Computed values

When ordered Na₀.₅Li₀.₅AlTe₂ in I-4, No. 82 (against: water) is calculated with G0W0 from r²SCAN, the theoretical Eg^G₀W₀ is 3.87 eV.
When ordered Hg₀.₂₅Zn₀.₇₅S in Pmn2₁, No. 31 is calculated with G0W0 from r²SCAN, the theoretical Eg^G₀W₀ is 2.70 eV.
In experiments on ZnF2 (P42/mnm), the band gap is 7.0 eV. We ran G0W0 from r²SCAN on rutile ZnF₂ in P4₂/mnm, No. 136 and found that its theoretical Eg^G₀W₀ is 8.02 eV.
We ran G0W0 from r²SCAN on PbFCl-type PbIF (atoms: as cut, against: water) and found that its theoretical Eg^G₀W₀ is 3.43 eV.
When LiNbF₆ in R-3, No. 148 (atoms: as cut) is calculated with G0W0 from r²SCAN, the theoretical Eg^G₀W₀ is 9.77 eV.
When V2W8Mo2O35 in P-1 is calculated with G0W0 from r²SCAN, the theoretical Eg^G₀W₀ is 2.73 eV.
When RbClO4 in P21/m is calculated with G0W0 from r²SCAN, the theoretical Eg^G₀W₀ is 10.01 eV.
When K₂Zn₂₁Se₂₂ in P-4m2, No. 115 is calculated with G0W0 from r²SCAN, the theoretical Eg^G₀W₀ is 2.74 eV.
We ran G0W0 from r²SCAN on (NH₄)₃Ti₄O₆F₇ in C2, No. 5 and found that its theoretical Eg^G₀W₀ is 4.53 eV.
We ran G0W0 from r²SCAN on Ag₂BeO₄ in P4/nmm, No. 129 and found that its theoretical Eg^G₀W₀ is 2.00 eV.
When Mg₂ScO₂(BO₃) in Pbam, No. 55 is calculated with G0W0 from r²SCAN, the theoretical Eg^G₀W₀ is 7.11 eV.
When Cs₃AsSe₃ in P2₁3, No. 198 is calculated with G0W0 from r²SCAN, the theoretical Eg^G₀W₀ is 3.84 eV.